HSE06 run on CaTa2O4 (space group #60) finished: net magnetic moment μ = 0.0 μB per atom
r²SCAN+rVV10 run on KBiO2 (space group #15) finished: formation energy = -1.5 eV per atom
r2SCAN run on CaRhH3 (space group #221), spin-orbit: if heavy finished: phonon-limited resistivity at 300 K along the most conductive direction (r2SCAN, with any spin-orbit correction) = 1.93 μΩ·cm, ratio of worst-direction to best-direction resistivity in r2SCAN, after any SOC correction = 1.00, Ziman resistivity ρe-ph at T = 77 K (r²SCAN plus SOC correction, if any) = 0.14 μΩ·cm, temperature coefficient of the phonon-limited resistivity at 300 K (r2SCAN, with any spin-orbit correction) = 0.717 % per K, Drude momentum relaxation time of electrons at 300 K in r2SCAN, with any spin-orbit coupling correction included = 66.3 fs, unscreened free-carrier plasma energy (r2SCAN meta-GGA, any SOC correction included) = 6.19 eV
linear response in PBEsol run on Li4RhH5 (space group #87) finished: electron-phonon mass enhancement parameter λ = 0.53
r²SCAN's bands fitted to HSE06's (with spin-orbit coupling) run on AgScS2 (space group #166), temperature: 600, bands: hse06, carriers: holes, doping: 19 finished: Eg of the adopted band structure in HSE06 with spin-orbit interaction = 2.45 eV
anisotropic Eliashberg theory in r²SCAN run on Ti3ON3 (space group #217) finished: Tc (anisotropic Eliashberg, r2SCAN, any SOC correction included) = 3.4 K
Boltzmann transport at a constant relaxation time (r²SCAN's bands fitted to HSE06's, with spin-orbit coupling) run on CaCdO2 (space group #166), temperature: 600, bands: hse06, doping: 21 finished: peak thermoelectric power factor (PF) for holes at 600 K with a constant relaxation time of 10 fs = 108.8 μW/(cm K²), p-type PF_max (best axis, 600 K, τ = 10 fs) = 113.4 μW/(cm K²), best-to-worst-axis S²σ ratio at 600 K, at the hole concentration that maximizes the best-axis S²σ = 1.1
r2SCAN run on La2AuGe3 (space group #44) finished: average volume per atom = 24 Å³/atom
r²SCAN+rVV10 run on Ge3Se4(0001) surface (space group #166) finished: surface energy = 0.2 J/m^2
r²SCAN+rVV10 run on W7Se6S8 (space group P-62c) finished: mass density = 7.97 g cm⁻³, decomposition energy ΔEd (compound minus competing phases) = 14 meV per atom, cohesive energy = 5.52 eV per atom
r2SCAN run on BaAuF (space group P4/nmm), (101) surface finished: IP = 3.9 eV
r²SCAN+rVV10 run on Sn8Si4TeSe5S10(-111) surface (space group #1) finished: surface energy = 0.3 J/m^2
r2SCAN run on Ca4Ti5N9 (space group #12) finished: formation energy = -1.6 eV per atom
r2SCAN run on Sc3TaN4 (space group #65) finished: rigidity modulus = 187 GPa, E = 449 GPa
r²SCAN with the coupling to phonons run on HfZr2Pd (space group #63) finished: Sommerfeld constant γ from r2SCAN = 15.16 mJ/(mol K²)
G0W0@r²SCAN, with spin-orbit coupling where it matters, at 300 K run on KNbSe2 (space group #187) finished: m*_DOS (electrons, G0W0) = 3.06 m_0